{"compound": "BaCaS2", "space_group": "P63/mmc, no. 194", "method": "r2SCAN+rVV10", "energy separation ΔE to the next valence band [eV]": 0.37}
{"compound": "BaCu2ZrS4", "space_group": "I222, no. 23", "method": "DFT (r2SCAN)", "energy separation ΔE to the next valence band [eV]": 1.16}